Calculated properties

Cd₂Se₃Zn [Imm2, #44], Cu-for-Cd substitution, substitution level 1/10 by r2SCAN → substitutional energy 1.73 eV
ordered VSnS₂.₅Se₁.₅ [Pm, #6], As-for-Se substitution (site 2 of 3), substitution level 1/6 by rVV10 → substitutional energy 0.72 eV
Al₃Pd [Pnma, #62], Ga-for-Al substitution (9-fold site), substitution level 1/24 by PBEsol → substitutional energy 0.15 eV
ordered In₀.₁₂₅Ga₀.₈₇₅Te₀.₃₇₅Se₀.₆₂₅ [P3m1, #156], Sn-for-Ga substitution (site 3 of 7), substitution level 1/21 by PET-OMat-S (machine-learned potential) (remark: doubtful: it includes the strain energy of another functional's geometry) → substitutional energy 0.83 eV
AgLa₂OP₂ [C2/m, #12], Cd-for-Ag substitution, substitution level 1/6 by WC (remark: doubtful: it includes the strain energy of another functional's geometry) → substitutional energy 0.32 eV
BaPd3Ge [Imma], Ga substituting for Ge, 1 in 6 by r²SCAN+rVV10 → substitutional energy -0.01 eV
MoS₈TaV₂ [P6̄m2, #187], I-for-S substitution (site 4 of 4), substitution level 1/24 by LDA (remark: doubtful: it includes the strain energy of another functional's geometry) → substitutional energy 0.52 eV
Cu₂MgSnTe₄ [P4̄2m, #111], I-for-Te substitution, substitution level 1/16 by HSE06 (remark: doubtful: it includes the strain energy of another functional's geometry) → substitutional energy 0.20 eV